Relaxed structures from a DFT study of the C vacancy at the C core of the Frank partial of vacancy type in SiC (P63mc)

They can include metastable forms and reference structures, such as a clean host or a free molecule. Learned potentials proposed many of the starting structures, and made any amorphous part.

The defect in the dipole's cell (C359Si360, charge +2), relaxed in r2SCAN:
719
Lattice="15.9459 -19.0004 0.0069 16.0182 19.0004 0.1043 0 0 12.3107" pbc="T T T"
Si 17.698 -13.536 0.035
C 17.714 -11.622 0.043
Si 15.938 -10.964 0.03
C 15.94 -9.071 0.037
C 14.208 -6.496 0.035
C 10.717 -3.723 0.034
Si 3.566 0.333 0.023
C 3.577 2.267 0.028
Si 21.261 -10.857 0.063
C 21.256 -8.978 0.062
Si 19.476 -8.42 0.056
Si 24.804 -8.029 0.067
C 19.488 -6.537 0.066
Si 15.993 -5.932 0.054
Si 21.243 -5.856 0.073
C 16.042 -4.061 0.075
C 21.26 -3.992 0.086
Si 12.562 -3.352 0.06
Si 17.805 -3.435 0.088
C 17.876 -1.563 0.119
C 12.683 -1.519 0.103
Si 10.977 -0.888 0.111
Si 16.14 -0.937 0.111
Si 21.359 -0.91 0.136
C 10.999 0.904 0.104
C 16.11 0.928 0.132
Si 14.376 1.547 0.117
C 8.952 2.889 0.081
Si 5.364 2.993 0.07
C 14.277 3.405 0.104
C 19.481 3.421 0.131
Si 10.73 3.761 0.09
Si 21.24 3.986 0.135
Si 16.023 4.056 0.113
C 5.363 4.927 0.056
C 10.68 5.609 0.084
Si 7.107 5.779 0.071
C 21.268 5.847 0.104
C 16.001 5.929 0.101
Si 12.456 6.381 0.091
Si 17.765 6.571 0.104
C 7.125 7.674 0.066
C 12.468 8.255 0.083
C 17.766 8.465 0.091
Si 10.662 8.692 0.076
Si 15.992 9.081 0.087
C 10.667 10.569 0.066
Si 9.205 1.078 0.221
Si 19.531 1.552 0.189
C 21.266 0.918 0.281
C 25.259 0.461 1.358
C 16.772 -16.741 1.537
C 13.227 -14.039 1.53
C 9.728 -11.111 1.529
C 7.946 -8.406 1.51
Si 11.523 -8.168 1.539
C 11.536 -6.285 1.541
C 6.178 -5.675 1.509
Si 7.978 -5.236 1.5
C 7.991 -3.272 1.485
C 2.674 -2.88 1.504
Si 4.52 -2.282 1.511
Si 24.23 -1.101 1.541
C 4.567 -0.326 1.536
Si 0.772 0.335 1.508
Si 27.183 0.53 1.504
C 18.607 -14.177 1.575
Si 15.022 -13.484 1.55
Si 20.384 -13.467 1.597
C 15.041 -11.568 1.564
C 20.395 -11.555 1.599
Si 18.6 -10.975 1.586
Si 13.284 -10.83 1.55
C 18.601 -9.082 1.59
C 13.272 -8.939 1.557
C 23.929 -8.736 1.606
Si 16.833 -8.451 1.58
Si 22.123 -8.29 1.604
C 16.853 -6.564 1.591
C 22.125 -6.426 1.61
Si 18.618 -5.93 1.605
Si 13.355 -5.846 1.57
Si 23.873 -5.702 1.603
C 18.654 -4.059 1.623
C 13.412 -3.994 1.591
C 23.851 -3.883 1.599
Si 15.196 -3.423 1.612
Si 20.404 -3.399 1.631
Si 9.819 -3.02 1.569
Si 25.504 -2.97 1.598
C 29.12 -2.93 1.587
C 15.279 -1.557 1.641
C 9.883 -1.158 1.64
Si 13.557 -0.925 1.637
C 30.889 -0.301 1.59
C 13.539 0.919 1.65
C 6.333 2.428 1.602
C 27.359 2.518 1.588
Si 2.642 2.905 1.558
Si 29.178 3.027 1.613
C 11.654 3.31 1.635
Si 8.025 3.366 1.637
Si 23.869 3.794 1.581
Si 13.397 3.987 1.641
C 8.026 5.249 1.615
C 23.926 5.64 1.597
C 13.361 5.837 1.632
C 18.632 5.93 1.645
Si 25.747 5.993 1.616
Si 9.777 6.115 1.624
Si 15.12 6.537 1.637
Si 20.408 6.503 1.64
C 9.798 7.99 1.616
Si 7.984 8.392 1.607
C 15.122 8.423 1.627
C 20.414 8.386 1.627
Si 23.991 8.704 1.616
Si 13.331 8.946 1.621
Si 18.655 9.077 1.628
C 13.324 10.845 1.61
C 18.648 10.98 1.618
Si 11.516 11.305 1.604
Si 22.209 11.402 1.62
Si 16.866 11.638 1.614
C 11.505 13.219 1.596
C 16.861 13.566 1.605
Si 13.227 14.092 1.594
Si 18.661 14.185 1.611
Si 14.98 16.76 1.591
C 20.492 -1.54 1.667
Si 18.735 -0.935 1.663
C 8.665 0.041 1.681
C 18.684 0.929 1.714
Si 11.8 1.496 1.66
Si 16.948 1.562 1.676
C 16.882 3.437 1.655
C 22.083 3.358 1.679
Si 18.632 4.054 1.665
Si 22.16 1.513 1.86
Si 6.393 0.507 1.958
Si 24.475 1.272 2.841
C 14.034 -16.69 3.048
Si 8.86 -7.893 3.044
C 8.858 -6.003 3.023
C 1.71 -0.312 3.038
Si 15.86 -16.088 3.073
C 15.906 -14.165 3.09
Si 17.699 -13.537 3.111
Si 12.375 -13.304 3.069
C 17.715 -11.623 3.121
C 12.383 -11.393 3.085
Si 15.939 -10.964 3.107
Si 21.261 -10.859 3.142
Si 10.637 -10.589 3.07
C 15.941 -9.072 3.114
C 21.256 -8.979 3.14
C 10.61 -8.701 3.072
Si 14.185 -8.374 3.1
Si 19.476 -8.421 3.134
Si 24.804 -8.03 3.145
C 14.209 -6.497 3.108
C 19.488 -6.537 3.143
C 24.808 -6.162 3.142
Si 15.993 -5.932 3.129
Si 10.681 -5.607 3.072
Si 26.529 -5.261 3.141
Si 5.331 -4.968 3.055
C 16.042 -4.061 3.148
C 10.731 -3.735 3.088
Si 12.569 -3.356 3.127
Si 22.997 -3.31 3.136
C 26.501 -3.333 3.136
C 5.377 -2.999 3.066
Si 28.165 -2.33 3.12
C 23.157 -1.414 3.11
C 28.061 -0.27 3.069
Si 3.536 0.326 3.065
Si 29.955 0.359 3.12
C 3.576 2.267 3.094
Si 5.362 3.017 3.139
C 24.689 3.089 3.102
Si 26.536 3.319 3.132
C 5.36 4.937 3.134
Si 23.067 6.318 3.145
C 7.125 7.674 3.146
C 10.668 10.569 3.144
Si 14.181 11.556 3.147
C 14.159 13.498 3.135
Si 15.94 14.192 3.141
C 15.918 16.123 3.132
Si 17.741 16.758 3.141
Si 21.243 -5.855 3.15
C 21.259 -3.992 3.164
Si 17.805 -3.435 3.164
Si 7.233 -2.634 3.185
C 17.875 -1.563 3.194
C 12.69 -1.525 3.16
Si 10.98 -0.896 3.168
Si 16.137 -0.937 3.183
Si 21.359 -0.91 3.213
C 11.003 0.895 3.199
C 16.107 0.928 3.207
Si 9.185 1.013 3.221
Si 14.372 1.545 3.193
C 8.961 2.872 3.177
C 14.276 3.404 3.182
C 19.481 3.421 3.209
Si 10.718 3.75 3.178
Si 21.239 3.986 3.212
Si 16.021 4.055 3.19
C 26.595 5.239 3.154
C 10.68 5.604 3.165
Si 7.109 5.779 3.154
C 21.267 5.846 3.181
C 16.001 5.928 3.179
Si 12.454 6.378 3.17
Si 17.764 6.57 3.181
C 23.073 8.191 3.154
C 12.468 8.254 3.161
C 17.766 8.464 3.168
Si 10.662 8.691 3.155
Si 21.319 8.943 3.162
Si 15.992 9.08 3.164
C 21.307 10.836 3.156
C 15.98 10.985 3.153
Si 19.544 11.582 3.158
C 19.544 13.51 3.153
Si 19.531 1.551 3.266
C 21.266 0.918 3.358
Si 6.164 0.401 4.341
C 25.259 0.461 4.435
C 16.773 -16.743 4.613
C 13.228 -14.041 4.607
Si 15.022 -13.485 4.627
C 15.041 -11.569 4.641
C 9.729 -11.114 4.606
Si 13.286 -10.832 4.628
C 13.274 -8.941 4.634
C 7.951 -8.414 4.589
Si 11.525 -8.174 4.615
C 11.54 -6.291 4.615
Si 13.357 -5.85 4.645
C 6.181 -5.71 4.589
Si 8.017 -5.372 4.579
C 8.088 -3.543 4.564
Si 9.876 -3.104 4.647
C 2.635 -2.895 4.581
Si 4.453 -2.295 4.588
Si 24.229 -1.101 4.619
C 4.424 -0.336 4.608
Si 0.781 0.334 4.585
Si 27.183 0.53 4.581
Si 2.642 2.901 4.631
C 18.607 -14.18 4.652
Si 20.384 -13.472 4.679
C 20.395 -11.558 4.679
Si 18.601 -10.976 4.664
C 18.601 -9.083 4.668
C 23.929 -8.737 4.684
Si 16.833 -8.451 4.658
Si 22.123 -8.29 4.681
C 16.852 -6.564 4.668
C 22.125 -6.426 4.688
Si 18.618 -5.93 4.683
Si 23.873 -5.702 4.681
C 18.654 -4.059 4.7
C 13.417 -3.998 4.665
C 23.85 -3.883 4.677
Si 15.199 -3.425 4.687
Si 20.403 -3.399 4.708
Si 25.504 -2.97 4.676
C 29.119 -2.93 4.665
C 15.282 -1.559 4.714
C 20.492 -1.54 4.744
C 10.021 -1.259 4.725
Si 13.557 -0.93 4.707
Si 18.734 -0.935 4.739
C 30.894 -0.302 4.667
C 13.543 0.914 4.73
Si 11.804 1.489 4.73
C 6.3 2.377 4.683
C 27.36 2.517 4.665
Si 29.179 3.026 4.69
Si 8.011 3.329 4.702
C 11.658 3.305 4.716
C 16.882 3.436 4.732
Si 23.869 3.794 4.659
Si 13.398 3.985 4.72
Si 18.632 4.054 4.742
C 8.018 5.23 4.697
C 23.926 5.639 4.675
C 13.361 5.835 4.71
C 18.631 5.929 4.723
Si 25.747 5.99 4.694
Si 9.771 6.106 4.701
Si 15.12 6.536 4.715
Si 20.408 6.502 4.718
C 9.797 7.985 4.694
Si 7.983 8.39 4.686
C 15.122 8.422 4.705
C 20.415 8.385 4.705
Si 23.992 8.698 4.695
Si 13.33 8.944 4.699
Si 18.655 9.074 4.706
C 13.324 10.843 4.687
C 18.647 10.976 4.697
Si 11.516 11.305 4.682
Si 22.202 11.382 4.699
Si 16.863 11.634 4.692
C 11.504 13.219 4.674
C 16.852 13.559 4.683
Si 13.226 14.092 4.671
Si 18.648 14.175 4.689
Si 14.979 16.758 4.668
C 7.447 -0.915 4.771
C 8.795 -0.248 4.762
C 18.684 0.928 4.79
Si 16.948 1.561 4.752
C 22.082 3.357 4.757
Si 22.16 1.513 4.938
Si 7.238 -2.596 5.936
Si 24.474 1.272 5.919
C 14.033 -16.691 6.124
Si 15.858 -16.089 6.149
Si 12.376 -13.306 6.147
Si 10.64 -10.594 6.149
Si 8.866 -7.914 6.136
C 8.875 -6.04 6.122
Si 5.331 -4.964 6.121
C 5.378 -2.994 6.104
C 1.709 -0.313 6.134
C 28.06 -0.27 6.146
C 15.905 -14.167 6.167
Si 17.697 -13.538 6.187
C 17.714 -11.624 6.198
C 12.385 -11.395 6.163
Si 15.939 -10.965 6.185
Si 21.261 -10.859 6.218
C 15.941 -9.072 6.192
C 21.256 -8.979 6.218
C 10.616 -8.709 6.153
Si 14.186 -8.375 6.178
Si 19.476 -8.421 6.211
Si 24.804 -8.03 6.223
C 14.209 -6.498 6.187
C 19.487 -6.537 6.221
C 24.808 -6.162 6.219
Si 15.993 -5.932 6.207
Si 21.243 -5.856 6.228
Si 10.694 -5.631 6.16
Si 26.529 -5.261 6.218
C 16.042 -4.061 6.226
C 21.259 -3.992 6.242
C 10.76 -3.768 6.181
Si 12.588 -3.37 6.21
Si 17.805 -3.436 6.242
Si 22.997 -3.31 6.214
C 26.5 -3.333 6.214
Si 28.164 -2.331 6.198
C 23.157 -1.414 6.187
Si 11.033 -0.916 6.248
Si 3.538 0.334 6.151
Si 29.953 0.358 6.196
C 3.565 2.262 6.177
C 8.951 2.831 6.245
Si 5.358 2.969 6.205
C 24.689 3.089 6.18
Si 26.536 3.318 6.21
Si 10.718 3.74 6.249
C 5.36 4.913 6.213
C 26.596 5.239 6.233
C 10.676 5.596 6.242
Si 7.104 5.769 6.227
Si 23.067 6.317 6.224
Si 12.453 6.375 6.246
C 7.124 7.668 6.224
C 23.073 8.189 6.234
C 12.467 8.252 6.239
C 17.766 8.463 6.247
Si 10.661 8.689 6.231
Si 21.319 8.94 6.244
Si 15.992 9.079 6.243
C 10.667 10.567 6.221
C 21.306 10.831 6.24
C 15.979 10.983 6.232
Si 14.18 11.555 6.225
Si 19.544 11.581 6.235
C 14.156 13.497 6.214
C 19.543 13.508 6.227
Si 15.937 14.19 6.219
C 15.911 16.122 6.213
Si 17.73 16.758 6.222
C 17.876 -1.564 6.271
C 12.727 -1.539 6.253
Si 16.139 -0.939 6.26
Si 21.358 -0.911 6.291
C 11.008 0.878 6.271
C 16.11 0.926 6.286
Si 9.196 0.97 6.274
Si 14.376 1.543 6.269
Si 19.53 1.551 6.343
C 14.278 3.402 6.259
C 19.481 3.42 6.286
Si 21.239 3.985 6.29
Si 16.023 4.054 6.267
C 21.267 5.845 6.26
C 16.001 5.927 6.256
Si 17.765 6.569 6.259
C 21.266 0.917 6.436
C 8.059 -3.416 7.538
C 25.26 0.461 7.513
Si 8.004 -5.304 7.62
Si 4.476 -2.295 7.649
C 16.767 -16.743 7.692
C 18.603 -14.179 7.729
C 13.228 -14.041 7.686
Si 15.023 -13.486 7.705
Si 20.38 -13.469 7.745
C 15.042 -11.57 7.72
C 9.729 -11.114 7.686
Si 18.599 -10.976 7.741
Si 13.287 -10.833 7.706
C 18.6 -9.082 7.746
C 13.277 -8.942 7.713
Si 16.832 -8.451 7.736
C 7.948 -8.419 7.673
Si 11.528 -8.177 7.697
C 16.851 -6.564 7.748
C 11.546 -6.298 7.704
Si 13.361 -5.853 7.729
C 6.184 -5.693 7.66
Si 9.873 -3.097 7.704
C 2.647 -2.889 7.653
C 29.116 -2.931 7.743
Si 24.229 -1.101 7.696
C 4.439 -0.33 7.717
C 30.884 -0.303 7.745
Si 0.762 0.334 7.662
Si 27.184 0.529 7.659
C 27.36 2.517 7.743
Si 2.633 2.904 7.708
Si 23.869 3.794 7.737
Si 13.225 14.091 7.75
Si 14.974 16.757 7.747
C 20.393 -11.556 7.753
C 23.929 -8.737 7.761
Si 22.123 -8.29 7.759
C 22.125 -6.426 7.765
Si 18.617 -5.93 7.761
Si 23.873 -5.702 7.758
C 18.652 -4.059 7.779
C 13.425 -4.003 7.752
C 23.85 -3.883 7.754
Si 15.204 -3.427 7.77
Si 20.403 -3.399 7.787
Si 25.504 -2.97 7.754
C 15.294 -1.561 7.799
C 20.491 -1.54 7.822
C 10.028 -1.254 7.803
Si 13.576 -0.931 7.791
Si 18.733 -0.936 7.818
C 8.821 -0.268 7.844
C 13.548 0.913 7.807
Si 11.81 1.489 7.798
Si 16.948 1.56 7.831
C 6.294 2.38 7.768
Si 29.179 3.025 7.768
Si 8.015 3.323 7.773
C 11.658 3.303 7.789
C 16.883 3.436 7.81
C 22.082 3.357 7.834
Si 13.4 3.985 7.794
Si 18.632 4.053 7.82
C 8.018 5.221 7.769
C 23.926 5.639 7.754
C 13.361 5.834 7.787
C 18.632 5.929 7.801
Si 25.748 5.991 7.773
Si 9.771 6.105 7.775
Si 15.12 6.535 7.792
Si 20.408 6.502 7.797
C 9.796 7.984 7.77
Si 7.982 8.391 7.76
C 15.121 8.422 7.783
C 20.414 8.384 7.785
Si 23.99 8.697 7.778
Si 13.33 8.944 7.776
Si 18.655 9.075 7.784
C 13.323 10.843 7.765
C 18.647 10.977 7.776
Si 11.516 11.304 7.759
Si 22.207 11.391 7.775
Si 16.864 11.635 7.77
C 11.504 13.218 7.751
C 16.854 13.561 7.76
Si 18.651 14.178 7.762
C 18.684 0.928 7.869
Si 22.16 1.513 8.015
Si 6.11 0.473 8.116
C 7.507 -0.739 8.159
Si 7.237 -2.6 8.988
Si 24.475 1.272 8.996
C 14.033 -16.691 9.204
Si 15.858 -16.089 9.23
C 15.906 -14.167 9.246
Si 12.375 -13.304 9.225
C 12.383 -11.392 9.241
Si 10.637 -10.588 9.227
C 10.609 -8.698 9.232
Si 8.858 -7.887 9.207
C 8.857 -5.991 9.185
Si 10.687 -5.619 9.236
Si 5.333 -4.957 9.195
C 5.386 -2.978 9.174
C 1.678 -0.315 9.211
C 28.06 -0.27 9.226
Si 3.472 0.328 9.244
Si 17.698 -13.538 9.267
C 17.715 -11.624 9.276
Si 15.939 -10.965 9.263
Si 21.259 -10.86 9.295
C 15.941 -9.072 9.271
C 21.256 -8.979 9.295
Si 14.185 -8.375 9.259
Si 19.476 -8.421 9.289
Si 24.804 -8.03 9.3
C 14.208 -6.497 9.271
C 19.487 -6.537 9.299
C 24.807 -6.162 9.297
Si 15.993 -5.932 9.288
Si 21.243 -5.855 9.305
Si 26.529 -5.261 9.296
C 16.042 -4.061 9.31
C 21.259 -3.992 9.319
C 10.748 -3.754 9.254
Si 12.584 -3.366 9.288
Si 17.805 -3.436 9.323
Si 22.997 -3.31 9.291
C 26.5 -3.333 9.292
Si 28.164 -2.331 9.277
C 12.729 -1.536 9.331
C 23.157 -1.414 9.265
Si 11.042 -0.911 9.329
Si 16.14 -0.939 9.345
Si 29.953 0.358 9.278
C 11.025 0.884 9.347
Si 14.377 1.544 9.348
C 3.557 2.268 9.256
C 8.954 2.849 9.32
Si 5.337 3.028 9.288
C 24.689 3.089 9.257
Si 26.536 3.319 9.288
C 14.279 3.403 9.336
Si 10.73 3.751 9.323
Si 16.023 4.055 9.345
C 5.353 4.939 9.286
C 26.596 5.239 9.311
C 10.677 5.602 9.317
Si 7.105 5.777 9.299
C 21.267 5.846 9.338
C 16.001 5.928 9.334
Si 23.067 6.318 9.304
Si 12.455 6.378 9.323
Si 17.765 6.57 9.337
C 7.124 7.671 9.298
C 23.072 8.191 9.315
C 12.467 8.253 9.316
C 17.766 8.464 9.325
Si 10.661 8.69 9.308
Si 21.32 8.945 9.321
Si 15.992 9.08 9.32
C 10.667 10.568 9.299
C 21.308 10.839 9.316
C 15.98 10.984 9.31
Si 14.18 11.555 9.302
Si 19.546 11.585 9.312
C 14.157 13.497 9.291
C 19.547 13.515 9.303
Si 15.938 14.19 9.296
C 15.912 16.121 9.289
Si 17.73 16.755 9.298
C 17.876 -1.563 9.353
Si 21.359 -0.911 9.369
C 16.11 0.926 9.365
Si 9.238 1.02 9.393
Si 19.53 1.551 9.421
C 19.481 3.42 9.364
Si 21.24 3.986 9.368
C 21.266 0.917 9.513
C 8.039 -3.361 10.624
Si 6.129 0.476 10.637
C 25.259 0.461 10.59
C 7.95 -8.398 10.749
C 6.181 -5.679 10.737
Si 7.991 -5.269 10.699
C 2.65 -2.887 10.729
Si 4.474 -2.288 10.728
Si 27.183 0.53 10.737
C 16.771 -16.742 10.774
C 18.606 -14.178 10.81
C 13.227 -14.039 10.764
Si 15.022 -13.484 10.783
Si 20.381 -13.466 10.834
C 15.04 -11.568 10.797
C 20.394 -11.555 10.833
C 9.728 -11.109 10.763
Si 18.6 -10.975 10.819
Si 13.284 -10.829 10.784
C 18.6 -9.082 10.824
C 13.271 -8.938 10.792
C 23.929 -8.736 10.838
Si 16.833 -8.451 10.814
Si 22.123 -8.29 10.836
Si 11.522 -8.167 10.777
C 16.853 -6.564 10.826
C 22.125 -6.426 10.843
C 11.533 -6.284 10.785
Si 18.618 -5.93 10.839
Si 13.353 -5.848 10.809
Si 23.873 -5.702 10.836
C 13.411 -3.995 10.835
C 23.85 -3.883 10.832
Si 9.862 -3.079 10.781
Si 25.504 -2.97 10.831
C 29.12 -2.931 10.822
Si 24.229 -1.101 10.774
C 4.418 -0.325 10.777
C 30.889 -0.302 10.83
Si 0.77 0.335 10.755
C 6.288 2.416 10.831
C 27.359 2.518 10.821
Si 2.638 2.905 10.798
Si 29.178 3.026 10.847
Si 23.869 3.794 10.815
C 8.017 5.236 10.842
C 23.926 5.639 10.831
C 9.796 7.988 10.847
Si 7.982 8.392 10.838
C 13.324 10.844 10.843
Si 11.516 11.305 10.837
Si 16.865 11.637 10.847
C 11.504 13.219 10.829
C 16.857 13.563 10.837
Si 13.226 14.092 10.828
Si 18.654 14.18 10.84
Si 14.98 16.758 10.827
C 18.654 -4.059 10.857
Si 15.197 -3.425 10.851
Si 20.404 -3.399 10.865
C 15.283 -1.558 10.882
C 20.492 -1.54 10.9
C 10.007 -1.234 10.865
Si 13.561 -0.927 10.879
Si 18.735 -0.935 10.897
C 8.803 -0.265 10.874
C 13.546 0.916 10.887
C 18.685 0.928 10.947
Si 11.814 1.499 10.886
Si 16.949 1.561 10.91
Si 8.009 3.348 10.85
C 11.661 3.311 10.865
C 16.883 3.437 10.888
C 22.083 3.358 10.912
Si 13.403 3.989 10.872
Si 18.632 4.054 10.898
C 13.362 5.838 10.865
C 18.632 5.93 10.879
Si 25.747 5.993 10.851
Si 9.773 6.111 10.853
Si 15.121 6.537 10.87
Si 20.408 6.504 10.874
C 15.122 8.423 10.86
C 20.414 8.388 10.862
Si 23.992 8.708 10.854
Si 13.331 8.946 10.854
Si 18.655 9.077 10.862
C 18.649 10.981 10.853
Si 22.208 11.402 10.852
Si 22.16 1.513 11.093
C 7.517 -0.644 11.325
Si 7.229 -2.537 12.122
Si 24.475 1.272 12.074
C 14.033 -16.69 12.282
Si 15.858 -16.087 12.309
C 15.905 -14.165 12.324
Si 12.375 -13.302 12.302
C 12.381 -11.39 12.319
Si 10.634 -10.583 12.305
C 10.603 -8.69 12.309
Si 14.185 -8.374 12.335
Si 8.851 -7.867 12.289
C 8.839 -5.952 12.273
Si 10.674 -5.595 12.321
Si 5.336 -4.945 12.275
C 5.39 -2.969 12.254
C 23.157 -1.414 12.343
C 1.723 -0.309 12.298
C 28.059 -0.27 12.303
C 24.689 3.089 12.335
C 24.807 -6.161 12.375
Si 26.529 -5.261 12.374
Si 22.997 -3.31 12.369
C 26.501 -3.333 12.369
Si 28.164 -2.33 12.354
Si 29.95 0.358 12.356
Si 26.536 3.319 12.366
C 26.595 5.24 12.388
Si 23.067 6.319 12.379
C 23.072 8.193 12.388
Si 21.32 8.948 12.398
C 21.309 10.844 12.392
C 15.98 10.986 12.387
Si 14.181 11.557 12.38
Si 19.547 11.589 12.39
C 14.16 13.499 12.369
C 19.55 13.52 12.381
Si 15.942 14.194 12.375
C 15.923 16.125 12.368
Si 17.749 16.763 12.383
